Simulation summary

| crystal | space group | system | theory | remark | result |
|---|---|---|---|---|---|
| hexagonal Co | P6$_3$/mmc, no. 194 | shear plane (11-22), shear direction [-1-123], remaining stresses zero | DFT-r2SCAN | the same calculation in PBEsol missed its lab check; the functionals may not fail in the same way; this functional wrongly puts hcp cobalt above fcc, which may make its peak early | ideal shear strength (first peak of the true stress) 7.10 GPa |
| N$_2$H$_4$ adsorbed on GaN(0001) with OH on 3/4 of the top Ga atoms and H$_2$O on the remaining 1/4 | - | molecular adsorption, coverage 0.95 nm⁻² | rev-vdW-DF2//r²SCAN+rVV10 | not checked against measurements; the slab has an unscreened polarization field; the surface is metastable, as it has a lower form; at best metastable, as a reacted form is lower in r2SCAN+rVV10 | adsorption energy (negative if bound) -0.82 eV |
| fluorine incorporated in place of oxygen in an amorphous oxide of In, Ga and Zn in the atomic ratio 2:3:1 | - | O site with bonds of 1.91 Å to Ga, 1.95 and 1.98 Å to Zn and 2.20 Å to In before substitution | DFT-HSE06 | a learned potential made the glass; not checked against measurements; one site in one model; one of its charges may have a lower form; the ion has left its site, so it's more like an interstitial near a neutral vacancy; a lower form of another sort isn't counted | transition level below conduction band (+1/-1) -0.49 eV |
| AlN:Zn,Ti (16.7 and 16.7 cat%, respectively), layered hexagonal structure with the layers fixed flat | - | film constrained in plane to the (0001) net of the wurtzite phase, equibiaxial strain -2%, alloy modeled by one Al$_{32}$Zn$_8$Ti$_8$N$_{48}$ SQS | DFT (LDA) | not checked against measurements | lattice constant a 3.080 Å; lattice constant c 4.575 Å |
| N/NbSi$_2$(10-12) (adatom, Si-terminated surface, preadsorbed Cl at 3.9 nm⁻²) | - | simulation cell of 1.53 nm² in the surface plane | RPBE//rev-vdW-DF2 | the same calculation in rev-vdW-DF2 missed its lab check on clean surfaces | formation energy (against NH3(g) and H2(g)) -0.10 eV |
| one additional O atom incorporated in an amorphous Mo$_{36}$Si$_{18}$N$_{46}$ matrix | - | averaged over cells, excluding ZPE | RPBE on rescaled r²SCAN geometries | not checked against measurements; a most stable site has a host atom moved to another place, and a lower one may have been missed; a learned potential made the glass | solution energy at the most stable site (per atom, from triplet O2 gas) -2.84 eV |
| amorphous Si$_2$N$_2$O with NH$_2$, OH and NH surface densities of 1.7, 3.4 and 3.4 nm⁻², respectively | - | etch step (*N)(*O)2Si(NH2) + H2O(g) → (*O)2Si(NH2)(OH) + *NH (H2O breaking the Si-N back bond), fourfold-coordinated Si, initially 1.63/1.64 Å from its O neighbors and 1.71/1.72 Å from its N neighbors, 1.72 Å bond dissociates, 1.18 nm² simulation cell | HSE06-D3(BJ)//r²SCAN+rVV10 | its edge-sharing tetrahedra may be unusually reactive; one patch of a glass that a learned potential made; one site of one small amorphous model; the surface is metastable, as it has a lower form | calculated gap of the thin slab with its surface states (with the products adsorbed) 4.80 eV |
| Al(111) with no preadsorbed species | - | band of the rock of CH3 bonded to Si (the 3rd highest in wavenumber of 3 such; one mode per cell) at the reacting site before the step SiMe3* → SiMe2* + Me* (earlier: SiMe3(NMe2) dissociates at its bond to NMe2), lateral cell size 1.1 nm² | DFT-PBEsol | such values missed their lab check in r2SCAN+rVV10 | harmonic wavenumber 640 cm-1 |
| Ag-decorated (21-31) twin boundary of hcp-Ru | - | boundary loaded with 1.07 solute atoms per nm² | DFT-PBEsol | the same calculation in r2SCAN missed its lab check | segregation energy from its most stable site in bulk Ru (negative if bound) (most stable site) -0.90 eV |
| amorphous oxide with a metal composition of In:Ga:Zn = 1:2:1 | - | Ga atom (with a share of the trapped electrons; neighbours O at 1.92, 1.92 and 1.99 Å; nearest metal Zn at 2.44 Å; 1.73 Å from the defect) at an O vacancy holding one H (charge -1; as H on metal; the missing O was bonded to 2 In and 1 Ga; nearest metals Zn at 1.6 Å, Ga at 1.7 Å, In at 2.3 Å, In at 2.5 Å and In at 3.7 Å) | r²SCAN ΔSCF | not checked against measurements; a learned potential made the glass; metals trap two of the electrons, and in HSE06 such forms are almost never as stable as charge +1; without the cell's charged background, about 0.2 eV higher per unit of positive charge | core-level Ga 2p binding-energy shift (relative to its element's mean in the defect-free film) -0.68 eV |
| YAG (Y$_3$Al$_5$O$_{12}$) | Ia-3d, no. 230 | $\mathrm{Be_{Y}}$ center, optimal growth conditions for doping, Be at -4.85 eV and Y at -8.32 eV on a chemical-potential scale where the pure elements are 0 | r²SCAN with HSE06 band edges | not checked against measurements | formation energy with Fermi level at valence band top (charge -1) 5.63 eV; formation energy with Fermi level in mid gap 2.50 eV |
| Al(hfac)I2 adsorbed on Al/Cu-terminated η2-CuAl(001) (axes b < c < a) | - | hfac: hexafluoroacetylacetonate | rev-vdW-DF2 | this method missed its lab check | adsorption energy (negative if bound) -2.95 eV; formation energy (against Al(s), HI(g), H2O(g), CH4(g), HF(g) and H2(g)) 3.16 eV |